Compound  Symmetry  Method  Formation enthalpy [eV atom⁻¹]
BaSc₈SnSb₂Te₇  P2/m, No. 10  r²SCAN  -1.34
Sc₃SbO₇  C222₁, No. 20  GGA-PBEsol  -2.91